Q: What does r2SCAN+rVV10 give for the (10-13) surface of CePdAs [P63/mmc]?
A: The work function φ is 3.18 eV.

Task: estimate the r2SCAN+rVV10 result for Ba1 F1 Sb1 Zn1 [P4/nmm, tetragonal].
Answer: enthalpy of formation -2.03 eV/atom

Task: estimate the r2SCAN+U result for Ba7W16O48Te [P1].
Answer: calculated energy gap 0.77 eV

Q: What does DFT-r2SCAN give for the (130) surface of MnO2 [I4/m]?
A: The surface energy γ is 1.12 J/m².